Calculated properties

| crystal | system | theory | remark | Ru 3d5/2 BE (vs. EF, one-point calibration to experiment) [eV] | ΔBE(Ru 3d5/2) vs. the substrate peak [eV] |
|---|---|---|---|---|---|
| bare Ru(0001) slab | surface Ru atom (bonded to 2 H and 9 Ru; level with the adsorbate-free surface's top heavy atom) beside the adsorbed product of the step SiH2Cl* → SiH2* + Cl* (earlier: SiH2Cl2 dissociates at its bond to Cl), adsorption density 0.99 nm⁻² | PBEsol ΔSCF on r2SCAN+rVV10 geometries | its lab check passed, but had no case like this; two H had left the Si atom beforehand, which the equation doesn't show; the product may have lower forms | 279.76 | -0.24 |